Ti4Ru (R-3m), (11-20) surface, 4.4 Å film / vdW-DF / work function φ 3.61 eV
Co12Cu3Pd (P-6m2) / DFT (r2SCAN) / density of states N(E) averaged over approximately E_F ± 0.4 eV 0.782 states/eV per atom / spin polarisation near the Fermi level -66.77 % / maximum atom-resolved spin moment 1.892 Bohr magnetons / alloy formation enthalpy from the P-6m2 parent compounds Co3Cu and Co3Pd -13.52 meV atom⁻¹
Zr2ZnC(0 0 1) slab (Cmcm, orthorhombic), 4.5 Å film / DFT (PBEsol) / density of states N(E) averaged over approximately E_F ± 0.2 eV 0.726 states/eV per atom
ordered In0.5Ga0.5S (I4/mcm, tetragonal), cadmium-on-gallium substitution, 1 in 8 / HISS / density of states N(E) averaged over approximately E_F ± 0.4 eV 0.167 states/eV per atom
RhAuCu14 (Amm2), neutral Au-on-Cu antisite (site 1 of 7), 48-atom cell / DFT (r2SCAN) / density of states N(E) averaged over approximately E_F ± 0.4 eV 0.364 states/eV per atom
ScSH (P-6m2) / r²SCAN+D3(BJ)-ATM / computed E_g 1.22 eV
Bi2Si3O9 (P63/m, hexagonal), iron-on-silicon substitution, 1 in 6 / vdW-DF2 / net spin magnetization integrated over the cell 3.999 Bohr magnetons / maximum atom-resolved spin moment 2.992 Bohr magnetons
SiO2 (silica) (P6322, hexagonal), magnesium-on-silicon substitution, 8.33% Mg / hybrid DFT (HSE06) / computed largest spacing between adjacent energy levels near the Fermi level 5.741 eV / computed E_gap (HOMO-LUMO) 0.755 eV / net spin magnetization integrated over the cell 2 Bohr magnetons / maximum atom-resolved spin moment 0.440 Bohr magnetons; vs measured: undoped SiO2 (α-quartz, P3121): band gap 8.9 eV
Cu7Zn2 (P-62m) / DFT (r2SCAN) / cell parameter a 6.954 Å / cell parameter along the c axis 2.568 Å / ρ 8.887 g cm⁻³ / average nearest-neighbour interatomic distance 2.459 Å / minimum distance between any two atoms 2.433 Å
Rb5CuBi2 (R-3m, rhombohedral) / DFT (PBEsol) / computed E_g 0.22 eV
RbNaHg2Br6 (R-3), In substituting for Hg, 1 in 8 / DFT (PBEsol) / computed largest spacing between adjacent energy levels near the Fermi level 2.121 eV / computed E_gap (HOMO-LUMO) 0.000 eV
Ti2Fe3Ge2 (R3m), Os substituting for Fe (site 2 of 3), 1 in 12 / DFT (r2SCAN) (remark: doubtful) / density of states N(E) averaged over approximately E_F ± 0.4 eV 0.577 states/eV per atom / spin polarisation near the Fermi level -23.93 % / net spin magnetization integrated over the cell 7.581 Bohr magnetons / maximum atom-resolved spin moment 2.298 Bohr magnetons
Zr2N2O (C2/m, monoclinic) / DFT (PBEsol) / atomic volume 13.7 Å³/atom
La4N2O(11-20) slab (R-3m, rhombohedral), 3.6 Å film / hybrid DFT (HSE06) / density of states N(E) averaged over approximately E_F ± 0.2 eV 0.905 states/eV per atom
Ir2RhNiAl4 (P4mm, tetragonal), neutral iridium on the nickel site, 32-atom cell / TM / density of states N(E) averaged over approximately E_F ± 0.4 eV 0.306 states/eV per atom
LaBrI2, sulfur-on-bromine substitution in a sheet, 1 in 8 / DFT (PBEsol) / E_vac − E_VBM 6.13 eV
TiNi3Si4 (Pmc21, orthorhombic), antimony-on-silicon substitution (site 3 of 4), 6.25% Sb / TM / density of states N(E) averaged over approximately E_F ± 0.4 eV 0.441 states/eV per atom
MgPd2Ga (P4/mmm, tetragonal), cadmium-on-gallium substitution, 1 in 8 / DFT (r2SCAN) / energy of substitution 0.32 eV
Ni5GeS2 (I4/mmm), neutral Ge-on-S antisite, 32-atom cell, from the pure elements / DFT-LDA (remark: doubtful: it includes the strain energy of another functional's geometry) / formation energy 1.41 eV
TaW6(1 0 0) slab (I4/mmm, tetragonal), 6.3 Å film / DFT (PBEsol) / work function φ 4.25 eV
ScHfZr6 (Amm2, orthorhombic), neutral scandium vacancy defect, 32-atom cell, from the pure elements / SOGGA (remark: doubtful: it includes the strain energy of another functional's geometry) / formation energy 2.95 eV
Mg2PbS3(11-20) slab (P-3m1, trigonal), 9.5 Å film / HLE17 / electron affinity (EA) 4.10 eV
HfZr2NbN4 (R3m), (11-20) surface, 4.8 Å film / DFT (r2SCAN) / average nearest-neighbour interatomic distance 2.117 Å / distance between the top and bottom atomic planes of the slab 3.166 Å / minimum distance between any two atoms 1.969 Å
BaSrAgBi(1 1 0) slab (F-43m, cubic), 11.5 Å film / DFT (r2SCAN) / surface formation energy 0.49 J/m2
fluorite-type CoSi2 (Fm-3m), Cr substituting for Si, 1 in 16 / DFT-LDA (remark: doubtful: it includes the strain energy of another functional's geometry) / energy of substitution 0.90 eV
InGa3Al2As6(1 0 0) slab (C2, monoclinic), 6.1 Å film / r²SCAN+D3(BJ)-ATM / electron affinity (EA) 4.77 eV
Ca3La2(11-20) slab (R-3m, rhombohedral), 7.5 Å film / hybrid DFT (HSE06) / density of states N(E) averaged over approximately E_F ± 0.2 eV 1.025 states/eV per atom
ordered ZrS1.25Se0.25Te0.5 (Pm, monoclinic), bromine-on-sulfur substitution (site 5 of 5), 1 in 15 / DFT-LDA (remark: doubtful: it includes the strain energy of another functional's geometry) / energy of substitution -0.18 eV
V6PtNi (Pm-3, cubic), neutral nickel on the platinum site, 32-atom cell, from the pure elements / hybrid DFT (HSE06) (remark: doubtful: it includes the strain energy of another functional's geometry) / formation energy 1.72 eV
SnO2 (tin dioxide) (Fd-3m, cubic), (0 0 1) facet, 9.0 Å film / DFT (r2SCAN) / surface formation energy 1.05 J/m2
Ta5Se2, neutral tantalum vacancy defect (next to 14 Ta) in a sheet, 28-atom cell, Se-rich / MS0 (remark: doubtful: it includes the strain energy of another functional's geometry) / formation energy 4.05 eV
Ca2Cu3InGa4 (P-4m2, tetragonal), neutral indium on the calcium site, 30-atom cell, from the pure elements / vdW-DF2 (remark: doubtful: it includes the strain energy of another functional's geometry) / formation energy 2.33 eV